- CsDySe2 (R-3m): DFT-HSE06 maximum atom-resolved spin moment 4.881 μB